Simulation summary

Within r²SCAN+rVV10, the etch step (*Si)(*SiH)2Si• + Cl2(g) → (*Si)(*SiH)2SiCl + Cl(g) (the dangling bond taking Cl from Cl2) on Si(110), with one H on each top Si atom (1.25 nm² cell) (remark: not checked against measurements; without the halogen atom's spin-orbit coupling) is found to have a pre-reaction adsorption energy (negative = favorable) of -0.25 eV.
interstitial H near the interface of SiO2 on relaxed Si0.25Ge0.75(001) (5.7 Å into the amorphous SiO2 from interface 2, bonded to 1 O at charge +1, bonded to 1 Si at charge -1, Fermi level at the VBM of Si0.25Ge0.75, against H2 molecules) was studied in HISS (remark: one site in one model; not checked against measurements), where its E$_{form}$(q = +1) equals 1.43 eV and its E$_{form}$(q = 0) equals 2.36 eV.
Within r2SCAN meta-GGA, an O atom (bonded to 1 Ga and 2 Zn; 3.71 Å from the defect) at an O vacancy holding two H (charge 0; as two H on metals; the missing O was bonded to 2 Ga and 1 Zn; nearest metals Ga at 1.8 Å, Ga at 2.1 Å, Zn at 2.1 Å, Ga at 3.5 Å and Zn at 3.7 Å) in amorphous Ga-Zn-O with Ga:Zn = 1:1 (remark: not checked against measurements; a learned potential made the glass; with the core hole its sign may differ) is found to have an initial-state ΔBE(O 1s) vs. the O mean in the defect-free film of -0.54 eV and an O 1s binding energy shift in the initial-state approximation, relative to the same atom without the defect of -0.04 eV.
inward transport of hydrogen atoms at the (10$\bar{1}$1)-oriented ruthenium surface (H_ads → H_sub for the weakest-bound of 7 adatoms per cell (10.6 atoms nm⁻²), minimum-energy sites, subsurface site taken within the first 2.15 Å, coadsorbates staying on the surface) was studied in BEEF-vdW on rescaled rev-vdW-DF2 geometries (remark: not checked against measurements; the saddle leads to a state with another adatom moved), where its overall activation barrier E$_{a}$ (not ZPE-corrected) equals 1.23 eV.
Within HSE06 hybrid DFT, Al on Hf's site next to interstitial H in HfZrO4 in Pc (polar orthorhombic phase, Hf and Zr in alternate (001) planes, charge +1, spin 1/2, about C1 symmetry, nucleus: O with 2 Zr at 2.13 to 2.33 Å and 2 Hf at 2.17 to 2.22 Å, 2.75 Å from the atom with the most spin) (remark: a lower, rearranged state exists) is found to have an isotropic ¹⁷O HFCC of -4.88 MHz, a ¹⁷O dipolar hyperfine coupling T (A∥ = a$_{iso}$ + 2T) of -3.96 MHz, a nuclear quadrupole coupling constant of ¹⁷O of -1.50 MHz, a η$_{Q}$ of 0.50, a N↑ − N↓ in the atom's Voronoi cell of 0.020 electrons and a spin-up minus spin-down s occupation in the atom's PAW sphere of 0.001 electrons.
Within DD-PBE0 on HSE06 geometries, Na on Al's site in wurtzite AlN in P63mc (charge 0, spin 1, about Cs symmetry, nucleus: N with 3 Al at 1.88 to 1.91 Å and 1 Na at 2.21 Å, with the most spin, mean of 2 alike) is found to have a ¹⁴N isotropic hyperfine coupling constant of 9.85 MHz, a dipolar hyperfine coupling T of ¹⁴N (A∥ = A$_{iso}$ + 2T) of 17.9 MHz, a ¹⁴N quadrupole coupling constant e²qQ/h of 5.33 MHz and a N↑ − N↓ in the atom's Voronoi cell of 0.757 electrons.
The Si-Zr pair (Si$_{\mathrm{Al}}$–Zr$_{\mathrm{Al}}$) in α-Al$_{2}$O$_{3}$ (energetically preferred configuration in each charge state) was studied in HSE06 hybrid DFT (remark: the pair may not be bound; its two charges lie on unlike sites or axes; not checked against measurements), where its ε(+2/0) − E$_{VBM}$ at ΔV/V = -1.5% (hydrostatic) equals 5.538 eV, its ε(+2/0) − E$_{VBM}$ at ΔV/V = +1.5% (hydrostatic) equals 5.331 eV, its ε(+2/0) − E$_{VBM}$ at -2% biaxial (001) strain equals 5.614 eV, its ε(+2/0) − E$_{VBM}$ at +2% biaxial (001) strain equals 5.038 eV, its ε(+2/0) − E$_{VBM}$ for the lowest-energy orientation under [100] uniaxial stress at -1% strain equals 5.465 eV and its ε(+2/0) − E$_{VBM}$ for the lowest-energy orientation under [100] uniaxial stress at +1% strain equals 5.364 eV.
Within ωB97M-V/SMD//B3LYP-D4, the second transition state in the aqueous cleavage of the Si-C bond of SiF3-CH2NH2 (a cluster model of a low-k film, as made or after a plasma) by HF (3 further explicit waters, etchant at 1 mol/L, associative path; at this point: Si-F forms and 3 H transfers) is found to have a Wiberg bond index (WBI) for the Si-C bond to the departing group of 0.68, a central Si atomic charge (IAO) of 1.88 e, a net atomic charge of the leaving C from IAO population analysis of -0.56 e and a WBI(Si–F, forming) of 0.19.
Os on the Ge site (Os$_{\mathrm{Ge}}$) in tetragonal GeO$_{2}$ (charge 0, spin 1, about D2h symmetry, nucleus: Ge with 6 O at 1.86 to 1.91 Å, 3.46 Å from the atom with the most spin, mean of 4 alike) was studied in HSE06 hybrid DFT (remark: the isotropic part lacks core polarization), where its principal HFCC A(⁷³Ge), smallest in magnitude equals -3.04 MHz, its ⁷³Ge principal hyperfine coupling constant of intermediate magnitude equals -3.05 MHz and its ⁷³Ge A-tensor eigenvalue of largest magnitude equals -3.68 MHz.
Within transition-state theory on HSE06-D3(BJ)//r²SCAN+rVV10, the etch step (*Ge)2(*GeH)Ge(OH) + H2O(g) + NH3(g) → (*Ge)(*GeH)Ge(OH)2 + *GeH + NH3(g) (H2O breaking the Ge-Ge back bond, with NH3 as the proton's relay) on Ge(100)-(2×1), with one H on each dimer atom (1.28 nm² cell) (remark: r2SCAN+rVV10 missed its lab check on barriers; a barrierless path may exist) is found to have a log10 of the rate constant in s⁻¹ for reaction from the adsorbed state at 25 °C of -20.0, a log10 of the rate constant in s⁻¹ for reaction from the adsorbed state at 250 °C of -6.8 and a log10 of the rate constant in s⁻¹ for reaction from the adsorbed state at 600 °C of 0.3.
a freestanding (001)-oriented ZrO$_{2}$ thin film 6 cation layers thick, cut from the ferroelectric orthorhombic Pca2_1 phase (polar direction c, 1×2 lateral cell, positive face capped with 2 OH⁻ and negative face with 2 H⁺, 2 Ga atoms on the Zr sublattice and 1 vacant O site per 53 Å² cell, dopants confined to the outermost cation layer of the positive-polarity face) was studied in LDA on r²SCAN+rVV10 geometries (remark: not checked against measurements; includes a lasting rearrangement of the host; sensitive to the arrangement of H), where its doping-induced change in the vacuum level difference (positive polar surface minus negative polar surface) equals -0.27 eV.
Within ωB97M-V/SMD//B3LYP-D4, the transition state in the aqueous cleavage of the Si-Si bond of Si(SiH3)3-SiH3 (a cluster model of silicon) by HF2⁻ with NH4⁺ (3 further explicit waters, etchant at 1 mol/L, its parts already together, direct path with no adduct; at this point: Si-F forms, Si-Si breaks and H transfer) is found to have a Si-Si WBO (bond to leaving group) of 0.18, a central Si atomic charge (IAO) of 0.43 e, a net atomic charge of the leaving Si from IAO population analysis of -0.10 e and a WBI(Si–F, forming) of 0.49.